DFT results

ordered Hf₀.₅Ti₀.₅Sn₀.₅Si₀.₅O₄ in I4̄m2 (under an applied pressure of 16 GPa) was studied in DFT (PBE), where its electron band mass equals 2.04 m0. Within DFT (PBEsol), HfO₆Pb₂Sn in I4mm (under an applied pressure of 4 GPa) is found to have an electron band mass of 0.31 m0. Within DFT (PBE), ordered Ba₀.₅Sr₀.₅ZrO₃ in P4/mmm (ε_[100] = +0.8%, uniaxial) is found to have an electron band mass of 0.47 m0. BaMgO₇Te₂ in Ama2 (ε_[100] = +3%, uniaxial) was studied in r2SCAN meta-GGA, where its electron band mass equals 1.04 m0. spinel CdS₄Y₂ in Fd3̄m (under biaxial strain of +3% in the (001) plane, other dimensions fixed) was studied in DFT (PBEsol), where its electron band mass equals 0.21 m0. BN in P6₃/mmc (biaxial ε_∥ = +1%, (0001) plane) was studied in rVV10, where its electron band mass equals 0.56 m0. Ge₃O₉SnZr₂ in Cmmm (under an applied pressure of 12 GPa) was studied in r2SCAN+rVV10, where its electron band mass equals 0.39 m0. Cl₆Cs₂PbSn in P4/m (ε_[110] = -2%, uniaxial) was studied in DFT (PBEsol), where its electron band mass equals 0.23 m0. beta-Si3N4 in P63/m (+2.25% biaxial strain in the (11-20) plane) was studied in DFT (PBEsol), where its electron band mass equals 0.50 m0. Measurements on Si3N4 (amorphous) find an electron mass of 0.5 m_e (film, approximate value). Within DFT (PBEsol), ordered Sr₀.₇₅Ca₀.₂₅Se in Cmmm (remark: doubtful) is found to have an electron band mass of 0.39 m0. Within PBE+D3(BJ), tetragonal BiOBr in P4/nmm (+1.6% biaxial strain in the (001) plane) is found to have an electron band mass of 0.41 m0. ordered Hf₀.₂₅Ti₀.₇₅O₂ in C222 (ε = +2.25% along [100], all other strain components zero) was studied in DFT-LDA, where its electron band mass equals 0.61 m0.